Computed values

Within r2SCAN with half a core hole, an O atom (of a hydroxyl; neighbours Ga at 2.04 Å (which has 5 O), Zn at 2.16 Å (5 O), In at 2.18 Å (6 O); H at 1.001 Å; 1.0 Å from the defect) at interstitial H (charge +1; as a hydroxyl; nearest metals Zn at 2.3 Å, Ga at 2.4 Å, Zn at 2.4 Å, In at 2.6 Å and Zn at 2.7 Å) in amorphous InGaZnO4 (cooled at 3 K/ps) (remark: such values missed their lab check; a learned potential made the glass) is found to have a shift of the onset of the O K-edge absorption (relative to the same atom without the defect) of 1.74 eV and a shift of the centroid of the O K-edge absorption (relative to the same atom without the defect) of 1.48 eV. An O atom (bonded to 2 In and 1 Ga; 3.68 Å from the defect) at an O vacancy holding one H (charge -1; as H on metal; the missing O was bonded to 2 In, 1 Ga and 1 Zn; nearest metals Zn at 2.0 Å, In at 2.2 Å, In at 2.3 Å, Ga at 2.5 Å and Ga at 3.3 Å) in a-InGaZnO (In:Ga:Zn = 4:1:1) was studied in r2SCAN (remark: not checked against measurements; a learned potential made the glass; it may ionize in a larger cell; metals trap two of the electrons, and in HSE06 such forms are almost never as stable as charge +1; without the cell's charged background, about 0.2 eV higher per unit of positive charge; with the core hole its sign may differ), where its initial-state O 1s binding-energy shift (relative to its element's mean in the defect-free film) equals -0.26 eV and its initial-state O 1s binding-energy shift (relative to the same atom without the defect) equals -0.18 eV. An O atom (bonded to 2 Ga and 1 Zn; to 2 Ga without the defect; 3.18 Å from the defect) at an O vacancy (charge 0; the missing O was bonded to 2 In, 1 Ga and 1 Zn; nearest metals In at 1.9 Å, Ga at 2.2 Å, Zn at 2.4 Å, In at 2.8 Å and Ga at 3.5 Å) in amorphous In-Ga-Zn oxide (In:Ga:Zn = 2:3:1) was studied in r2SCAN (remark: such values missed their lab check; a learned potential made the glass), where its quadrupole coupling C_Q of ¹⁷O equals -5.25 MHz and its field-gradient asymmetry η equals 0.57. Within r2SCAN, Ge at the Rh(111)/α-Al2O3(0001) coincidence interface with Al-terminated α-Al2O3 (1 solute per 0.75 nm², 3:1 surface unit cell match, twist angle 30°, Al2O3 strain -2.2% and -2.2%) (remark: not checked against measurements; an idealized interface, with no sites tried inside the Al2O3; the cell's two interfaces act on each other across the thin layer; the host has moments that may be an artifact) is found to have a segregation energy from a substitutional site in bulk Rh (negative if bound) (most stable site) of -0.35 eV. Within rev-vdW-DF2, the reaction SiCl* → Cl* + Si* on Si-terminated tetragonal WSi2(112) precovered with 12.1 O per nm² (1.24 nm² cell) (remark: not checked against measurements; the surface itself rearranges; the layer rearranges into a higher form than its reference, and a lower one may exist; an adsorbed state may be short-lived; may include a further rebuilding of the surface; the products may have a lower form, or attract) is found to have a reaction energy (each species adsorbed separately) of -0.30 eV. Within G0W0@ωB97X-D3(BJ)//ωB97X-D3(BJ), gaseous GaMe2(NMe2) (name: (dimethylamido)dimethylgallium) (remark: not checked against measurements) is found to have a binding energy of occupied level 2 (counted from the highest, with levels of like energy grouped) of 9.9 eV, a binding energy of occupied level 3 (counted from the highest, with levels of like energy grouped) of 10.7 eV, a binding energy of occupied level 4 (counted from the highest, with levels of like energy grouped) of 12.8 eV, a binding energy of occupied level 5 (counted from the highest, with levels of like energy grouped) of 13.5 eV, a binding energy of occupied level 6 (counted from the highest, with levels of like energy grouped) of 13.8 eV and a binding energy of occupied level 7 (counted from the highest, with levels of like energy grouped) of 14.9 eV. the TaF5⁺ + H2O + 2e⁻ channel in electron ionization of gas-phase TaF5(OH2) was studied in CCSD(T)//ωB97X-D3(BJ) (remark: not checked against measurements), where its thermochemical threshold energy at 0 K equals 14.33 eV. ferroelectric orthorhombic (Pca2_1) Hf0.5Zr0.5O2(111) sandwiched between short-circuited Pt(111) electrodes (6 cation planes thick, ordered alloy, fcc Pt strained to fit the film, abrupt single-domain model, polarization counted from cubic fluorite, with 1/2 O removed for each outermost cation at its top interface, polarized away from the top interface) was studied in PBEsol with a finer k-mesh on r2SCAN+rVV10 geometries (remark: not checked against measurements; an electrode reconstructed in the reference capacitor; includes any change in the interface's reconstruction), where its energy change from the stoichiometric interface (relative to O2 at 0 K, uncorrected) equals 2.28 eV per O removed. Titanium replacing gallium neighboring germanium replacing gallium (TiGa–GeGa) in β-gallium oxide (charge +1, spin 1/2, on the Ga site with 4 O at a mean 1.84 Å and the Ga site with 6 O at a mean 2.00 Å, about C1 symmetry, nucleus: Ga with 6 O at 1.93 to 2.04 Å, 3.11 Å from the atom with the most spin) was studied in DD-PBE0 on HSE06 geometries (remark: rough, as it's sensitive to the k-mesh; the isotropic part lacks core polarization), where its isotropic ⁶⁹Ga hyperfine coupling a equals 75.2 MHz and its axial ⁶⁹Ga hyperfine coupling b (A∥ = a + 2b) equals 0.96 MHz. La:ZrO2, monoclinic P21/c, with La on 6.25% of cation sites, compensating V_O on 1.56% and uncompensated V_O on 3.12% of O sites (no applied stress, one SQS realization with cell contents Zr30La2O61) was studied in HSE06 on r2SCAN+rVV10 geometries (remark: not checked against measurements), where its highest filled level relative to the polar Pca21 phase's (aligned at the anions) equals -0.05 eV and its lowest empty level relative to the polar Pca21 phase's (aligned at the anions) equals 0.16 eV. Within r2SCAN, a nitrogen antisite on the oxygen site neighboring fluorine replacing oxygen (NO–FO) in disilicon dinitride oxide (Cmc21) (most stable configuration of each charge state) (remark: not checked against measurements) is found to have a transition level above valence band (+1/0) of 0.83 eV, a pressure coefficient of the transition level's height above the valence band (+1/0) of 11 meV/GPa and a pressure coefficient of the transition level's depth below the conduction band (+1/0) of 56 meV/GPa. Within optB88-vdW//rev-vdW-DF2, the reaction (CH3)3CNH2* → (CH3)3CNH* + H* on Hf/N-terminated HfN(100) (remark: the same calculation in rev-vdW-DF2 missed its lab check; the barrier may be too low, as DFT didn't follow the whole path) is found to have an activation barrier from the adsorbed reactant of 1.03 eV and an energy of the transition state relative to the gas-phase reactant of -0.37 eV. Tantalum replacing aluminum (TaAl) in wurtzite aluminum nitride (charge 0, spin 1, about C3v symmetry, nucleus: Al with 4 N at 1.89 to 1.97 Å, 4.62 Å from the atom with the most spin) was studied in HSE06, where its quadrupole coupling eQVzz/h of ²⁷Al equals 5.81 MHz, its field-gradient asymmetry η equals 0.00, its net spin on the atom (in its Voronoi cell) equals 0.003 electrons, its net p spin on the atom (in its PAW sphere) equals -0.001 electrons and its net d spin on the atom (in its PAW sphere) equals 0.001 electrons. Within r2SCAN+rVV10, the ligand transfer F* + SiCl4 → Cl* + SiFCl3, which hands Cl to a top Al atom (originally bonded to 5 F; already with 2 Cl in place of as many F) on α-AlF3(01-12) at its fivefold site (1.92 nm² cell) (remark: other bonds change too) is found to have a Cl-Al distance at the transition state (a bond that the reaction forms) of 2.30 Å, a Si-F distance at the transition state (a bond that the reaction forms) of 1.71 Å, a Si-Cl distance at the transition state (a bond that the reaction breaks) of 2.82 Å and a lower bound on the transition state's imaginary frequency of 140 cm-1. Within r2SCAN, anatase TiO2 (I41/amd) with Si on 1.56% of the Ti sites (4.6×10²⁰ cm⁻³) (periodic array of neutral dopants, at the undoped r2SCAN lattice, site symmetry -42m) (remark: not checked against measurements) is found to have a mean nearest-neighbor distance of Si of 1.804 Å, a shortest nearest-neighbor distance of Si of 1.775 Å, a longest nearest-neighbor distance of Si of 1.818 Å, a displacement of Si from the lattice site of 0.00 Å and a mean nearest-neighbor distance of the replaced atom in the undoped host of 1.951 Å. the reaction CoCl2* → CoCl* + Cl* on Al/Co-terminated CoAl(110) precovered with 17.6 Co per nm² (0.91 nm² cell) was studied in optB88-vdW//rev-vdW-DF2 (remark: the same calculation in rev-vdW-DF2 missed its lab check on clean surfaces' barriers; the barrier may be too high, as the path starts above the reactants' lowest state; the clean surface's value is doubtful), where its energy of the transition state less that on the clean surface, both relative to the gas equals -0.55 eV.